formula  symmetry  theory  atomic volume [Å³ per atom]
La2AcS4  I-42d  r²SCAN  24.9